Ru0.75Ti0.25O2 (P42/mnm), random alloy by r²SCAN => mean nearest neighbour distances (Ru–O) 1.98 Å, mean nearest neighbour distances (Ti–O) 1.96 Å